Calculated properties

Within DFT-r2SCAN, trigonal MgZn2N2(0001) surface [P-3m1, no. 164] is found to have an ionization energy of 3.58 eV.